Compound & Symmetry & Case & Theory & Result \\
\hline
Mg2SeS & P3m1 & 1 + 1 superlattice & DFT-PBEsol & volume 24.3 Å³ per atom \\
monoclinic SrAgO$_2$ & C2/m & +1.2% strain applied along the [001] axis & DFT-r2SCAN & lowest optical phonon at the zone centre (negative if imaginary) 63.80 cm⁻¹ \\